1. CaYAuTe₃ (P2₁/m): r2SCAN+rVV10 volume 29.3 Å³/atom
2. La₅Te₆ (C2/m): r2SCAN+rVV10 stiffness coefficient c46 18.0 GPa